Computed values

SevenNet-l3i5 (machine-learned potential) predicts that CMoV [R3m] has a C44 of 56.32 GPa, a Poisson's ratio (Hill) of 0.371, a longitudinal acoustic velocity (polycrystalline average) of 6.457 km s⁻¹, a polycrystalline transverse sound velocity of 2.924 km s⁻¹ and a Debye temperature from elastic wave velocities of 429.7 K.

PBEsol predicts that ScAg2Al [Fm-3m] has a C44 of 59.41 GPa and a Poisson's ratio (Hill) of 0.363.

PET-OMAD-S (machine-learned potential) gives AlGaInP3 [P3m1] a C44 of 31.43 GPa, a Poisson's ratio (Hill) of 0.289, a calculated Vickers hardness (empirical relation) of 5.500 GPa, a longitudinal acoustic velocity (polycrystalline average) of 5.651 km s⁻¹, a polycrystalline transverse sound velocity of 3.079 km s⁻¹ and a Debye temperature from elastic wave velocities of 365.3 K.

EAM (force field) predicts that Al2Ta3Ti3 [R32] has a C44 of 56.14 GPa, a Poisson's ratio (Hill) of 0.392, a longitudinal acoustic velocity (polycrystalline average) of 4.396 km s⁻¹, a polycrystalline transverse sound velocity of 1.855 km s⁻¹ and a Debye temperature from elastic wave velocities of 236.4 K.